DFT results

Q: What does r2SCAN + T-matrix and Boltzmann transport give for Si on Ga's site in alpha-Ga2O3 in R-3c (charge +1, no free-carrier scattering, 1e20 defects/cm³) (remark: this method missed its lab check on dopants that give free carriers; the defect's scattering is probably a little low)?
A: The average rate of phonon scattering by defects at 1.5 THz is 0.44 ns⁻¹, the average rate of phonon scattering by defects at 2 THz is 1.9 ns⁻¹, the average rate of phonon scattering by defects at 3 THz is 22 ns⁻¹, the average rate of phonon scattering by defects at 4 THz is 55 ns⁻¹, the average rate of phonon scattering by defects at 6 THz is 54 ns⁻¹ and the average rate of phonon scattering by defects at 8 THz is 81 ns⁻¹.

Task: estimate the HSE06 (partly with r2SCAN force constants) + T-matrix and Boltzmann transport result for an yttrium dopant on a silicon site (Y_Si) in 4H-SiC (4H polytype, quasi-cubic (k) Si site, charge -1, no free-carrier scattering, 1e20 defects/cm³) (remark: the same calculation in r2SCAN missed its lab check on dopants that give free carriers; the defect's scattering is probably a little low; from a small supercell, whose images affect the defect strongly).
Answer: average rate of phonon scattering by defects at 2 THz 1.6 ns⁻¹, average rate of phonon scattering by defects at 3 THz 33 ns⁻¹, average rate of phonon scattering by defects at 4 THz 770 ns⁻¹, average rate of phonon scattering by defects at 6 THz 84 ns⁻¹, average rate of phonon scattering by defects at 8 THz 91 ns⁻¹ and average rate of phonon scattering by defects at 12 THz 82 ns⁻¹